Computed values

NiZnSe2 (R-3m), -2.4% biaxial strain in the (0001) plane, other dimensions held by PET-OMat-S (machine-learned potential) (remark: without LO-TO splitting) -> highest Γ-point phonon frequency 217 1/cm
Cd4As2S (P3m1), -3% biaxial strain in the (0001) plane by PBEsol -> electronic density of states near the Fermi level (within about 0.2 eV) 0.134 states/eV per atom, total energy per atom referenced to zero strain 17.60 meV per atom, mean biaxial stress (tension positive) -3.026 GPa
CoFe (Cmmm) by optB88-vdW -> electronic density of states near the Fermi level (within about 0.2 eV) 0.931 states/eV per atom, average band velocity magnitude at E_F 3.522 10⁵ m/s, spin polarization near the Fermi level -64.92 %, largest atomic spin magnetic moment 2.546 μB, ΔE (vs. Amm2 phase) 1.31 meV per atom [experiment: CoFe (CuZn type, Pm-3m): ordered moment 3 μB (for Fe, ordered state)]
intermetallic Co2Pd2Mn (R3m) by revTPSS -> electronic density of states near the Fermi level (within about 0.2 eV) 0.852 states/eV per atom, spin polarization near the Fermi level -48.09 %, largest atomic spin magnetic moment 3.474 μB
hafnium diselenide, 2D slab by PET-OMAD-S (machine-learned potential) -> average in-plane Young's modulus Y_2D 59.73 N/m
titanium orthosilicate (Cmmm), +1.5% biaxial strain in the (010) plane, other dimensions held by PBE -> average nearest-neighbor distance 1.862 Å, minimum first-shell coordination distance d_min of Ti 1.947 Å, longest Ti–X distance (X = first-shell neighbor) 2.024 Å
zinc cobalt nickel oxide ZnCoNiO4 (Imma) by r2SCAN -> net spin moment 0.14 μB per atom
indium gallium selenide InGaSe2, 2D slab by revPBE -> computed electronic band gap 1.32 eV